First-principles data

MACE-MPA-0 (machine-learned potential) gives PbBi2O6 [P-31m] (remark: without LO-TO splitting) a highest phonon wavenumber at q = 0 (without LO–TO splitting) of 557 cm^-1.
SevenNet-0 (machine-learned potential) gives BaTaNO2 [#74] a heat of formation of -2.41 eV per atom.
r²SCAN gives Fe4NiGa2 [R-3m] (+1.5% biaxial strain in the (0001) plane) a calculated energy band gap of 0.00 eV.
HSE06 gives Zr3Bi2Sb [#63] (uniaxial strain ∥ [010]: -4.5%) an electronic DOS in a window of about ±0.4 eV centered on the Fermi energy of 0.486 states/eV per atom, an elastic strain energy of 31.07 meV per atom and a longitudinal stress in uniaxial tension (+) or compression (−) of -9.572 GPa.
r²SCAN+rVV10 gives GaBr2 [#8] a calculated direct gap Eg,dir of 3.313 eV.
CHGNet 0.3.0 (machine-learned potential) predicts that CeCoSi [#129] (uniaxial strain ∥ [001]: +1.5%) has an elastic strain energy of 0.535 meV per atom and a longitudinal stress in uniaxial tension (+) or compression (−) of 0.606 GPa.
TM gives Hf2ZrSnTe6S2 [#10] (constrained to the Hf2TiSnTe6S2 lattice) an electronic DOS in a window of about ±0.4 eV centered on the Fermi energy of 0.278 states/eV per atom.
PBEsol gives UOsGa5 [P4/mmm] a magnetization M of 0.00 Bohr magnetons per atom.
HSE06 predicts that NbCu3 [Fm-3m] has an electronic DOS in a window of about ±0.2 eV centered on the Fermi energy of 0.240 states/eV per atom and an average Fermi velocity of 5.788 10⁵ m/s.
PBE0-1/3 gives La2Te2S [#166] (biaxially strained by +1.5% in the (0001) plane) a calculated direct gap Eg,dir of 3.071 eV.
r²SCAN predicts that LaTiNO2 [#24] (biaxially strained by +3% in the (001) plane) has a harmonic average of the effective mass of holes over crystal directions of 1.053 mₑ, an elastic strain energy of 25.47 meV per atom and a mean in-plane stress (negative in compression) of 10.84 GPa.
PBEsol gives Co2Cu [#10] an electronic DOS in a window of about ±0.2 eV centered on the Fermi energy of 1.137 states/eV per atom, a spin polarization ratio near the Fermi energy of -71.40 % and a maximum local spin moment of 1.636 Bohr magnetons.
r²SCAN gives LiHfCoGe [F-43m] an electron effective mass of 1.16 mₑ.
GFN1-xTB (tight binding) predicts that an atomically thin sheet of WMoS3Se (remark: doubtful) has a harmonic average of the effective mass of holes over crystal directions of 1.332 mₑ.
r²SCAN+D3(BJ) gives TiVPtTe6 [#8] a magnetization M of 0.21 Bohr magnetons per atom.
HSE06 predicts that VPd2Au [#166] has a V/N of 15.0 Å³/atom.
HSE06 gives PdIn [P6/mmm] a bulk modulus B0 of 106 GPa.
LDA gives CoNiCuAl2 [#156] (3 GPa) an electronic DOS in a window of about ±0.2 eV centered on the Fermi energy of 0.552 states/eV per atom.
PBEsol gives CrPd5Te [#123] a V/N of 16.4 Å³/atom.
HSE06 gives La2PtNi3 [#166] (constrained to the Ca2PtNi3 lattice) a bulk modulus B0 of 162 GPa.
LDA predicts that Pb4ZnS4Se [R3m] has a calculated energy band gap of 0.62 eV.
LDA (VWN) gives CrCu2Pd [#225] (remark: not the ground state) a magnetization M of 0.96 Bohr magnetons per atom.
SCAN+rVV10 gives Sc2CI2 [#166] (initial symmetry R-3m) a V/N of 23.3 Å³/atom.
r²SCAN predicts that FeCoPd6 [P4/mmm] (-0.75% biaxial strain in the (001) plane) has a calculated energy band gap of 0.00 eV.
PBEsol gives anatase-type ZrO2 [#141] (remark: without LO-TO splitting) a highest phonon wavenumber at q = 0 (without LO–TO splitting) of 616 cm^-1. Measurements on ZrO2 (monoclinic, P21/c) find a highest zone-centre phonon of 757 cm⁻¹ (highest Raman-active mode, Raman spectroscopy).
OFR2 gives AuPd3 [#65] a V/N of 15.2 Å³/atom.
HSE06+D3 gives C2HgN2 [#122] ([110]–[001] shear strain: +4.5%) an electron effective mass of 1.32 mₑ.
HSE06 predicts that Ag2CdZn3Ga2S8 [P1] has a lattice constant a of 6.438 Å, a length of lattice vector b of 6.712 Å, a unit-cell edge length c of 7.952 Å, a mass per unit volume of 4.447 g/cm^3, an average distance from each atom to its closest neighbor of 2.342 Å and a shortest Ag–neighbor distance in the first coordination shell of 2.532 Å.
HSE06 gives Ni2MnFe [#123] a calculated energy band gap of 0.00 eV.
AM05 predicts that ordered HfGa0.5Al1.5 [#166] has a heat of formation of -0.47 eV per atom.
HSE06 predicts that Sc2MnTiO6 [#146] has a maximum local spin moment of 4.530 Bohr magnetons.
r²SCAN predicts that Sc5HfN6 [#12] has a heat of formation of -2.24 eV per atom.